Computed values

r2SCAN predicts that FeCuAl2 (Fm-3m) has a shear modulus G of 83.7 GPa, a modulus of elasticity of 209 GPa, a Poisson's ratio of 0.25, a volumetric mass density of 5.72 g/cc, a bulk modulus (K) of 138 GPa and a universal elastic anisotropy index of 1.1.
r2SCAN gives Ti$_{4}$Rh$_{2}$In$_{5}$ (#10) a shear modulus G of 55.7 GPa, a modulus of elasticity of 143 GPa, a Poisson's ratio of 0.28, a volumetric mass density of 7.83 g/cc, a bulk modulus (K) of 107 GPa and a universal elastic anisotropy index of 0.25.
r2SCAN gives Y$_{7}$Pt$_{3}$ (#186) a shear modulus G of 19.1 GPa, a modulus of elasticity of 52.1 GPa, a Poisson's ratio of 0.36, a volumetric mass density of 7.44 g/cc, a bulk modulus (K) of 62.4 GPa and a universal elastic anisotropy index of 0.26.
r2SCAN predicts that CaY2Co4Ga2 (C2/m) has a shear modulus G of 36.6 GPa, a modulus of elasticity of 96.0 GPa, a Poisson's ratio of 0.31, a volumetric mass density of 5.91 g/cc, a bulk modulus (K) of 83.6 GPa and a universal elastic anisotropy index of 1.7.
r2SCAN+U predicts that Zn$_{2}$CoTa$_{2}$O$_{8}$ (#15) has a shear modulus G of 54.9 GPa, a modulus of elasticity of 147 GPa, a Poisson's ratio of 0.34, a volumetric mass density of 7.73 g/cc, a bulk modulus (K) of 150 GPa and a universal elastic anisotropy index of 0.65.
r2SCAN gives Ca$_{2}$IrPt$_{3}$Si$_{4}$ (#115) a shear modulus G of 67.6 GPa, a modulus of elasticity of 176 GPa, a Poisson's ratio of 0.31, a volumetric mass density of 9.46 g/cc, a bulk modulus (K) of 151 GPa and a universal elastic anisotropy index of 0.05.
r2SCAN gives Cu$_{5}$SnGe (#123) a shear modulus G of 37.6 GPa, a modulus of elasticity of 102 GPa, a Poisson's ratio of 0.36, a volumetric mass density of 8.41 g/cc, a bulk modulus (K) of 121 GPa and a universal elastic anisotropy index of 0.83.
r2SCAN predicts that ordered Sr$_{0.5}$Ca$_{0.5}$RuSi (#99) has a shear modulus G of 40.7 GPa, a modulus of elasticity of 97.7 GPa, a Poisson's ratio of 0.20, a volumetric mass density of 4.98 g/cc, a bulk modulus (K) of 38.6 GPa and a universal elastic anisotropy index of 3.0.
r2SCAN gives Y4GeS3 (I4/mmm) a shear modulus G of 59.0 GPa, a modulus of elasticity of 145 GPa, a Poisson's ratio of 0.23, a volumetric mass density of 4.88 g/cc, a bulk modulus (K) of 88.8 GPa and a universal elastic anisotropy index of 0.79.
r2SCAN predicts that V$_{6}$CrGe (#38) has a shear modulus G of 60.7 GPa, a modulus of elasticity of 165 GPa, a Poisson's ratio of 0.36, a volumetric mass density of 6.87 g/cc, a bulk modulus (K) of 203 GPa and a universal elastic anisotropy index of 0.28.
r2SCAN gives Ta$_{2}$MnFe (#123) a shear modulus G of 101 GPa, a modulus of elasticity of 266 GPa, a Poisson's ratio of 0.31, a volumetric mass density of 13.8 g/cc, a bulk modulus (K) of 235 GPa and a universal elastic anisotropy index of 0.18.
r2SCAN+U gives Y$_{2}$MnHfO$_{6}$ (#14) a shear modulus G of 67.2 GPa, a modulus of elasticity of 176 GPa, a Poisson's ratio of 0.31, a volumetric mass density of 6.68 g/cc, a bulk modulus (K) of 141 GPa and a universal elastic anisotropy index of 0.73.
r2SCAN gives CaY2Pd2 (P4/mbm) a shear modulus G of 15.7 GPa, a modulus of elasticity of 43.6 GPa, a Poisson's ratio of 0.39, a volumetric mass density of 5.87 g/cc, a bulk modulus (K) of 66.9 GPa and a universal elastic anisotropy index of 0.62.
r2SCAN predicts that ScTi$_{2}$Sb (#63) has a shear modulus G of 47.5 GPa, a modulus of elasticity of 122 GPa, a Poisson's ratio of 0.29, a volumetric mass density of 5.39 g/cc, a bulk modulus (K) of 97.1 GPa and a universal elastic anisotropy index of 1.7.
r2SCAN predicts that Sc5Mo2 (I4/mmm) has a shear modulus G of 45.5 GPa, a modulus of elasticity of 114 GPa, a Poisson's ratio of 0.26, a volumetric mass density of 4.51 g/cc, a bulk modulus (K) of 77.2 GPa and a universal elastic anisotropy index of 0.79.
r2SCAN predicts that Y3AgSiS7 (P63) has a shear modulus G of 35.3 GPa, a modulus of elasticity of 91.2 GPa, a Poisson's ratio of 0.29, a volumetric mass density of 4.20 g/cc, a bulk modulus (K) of 72.5 GPa and a universal elastic anisotropy index of 0.11.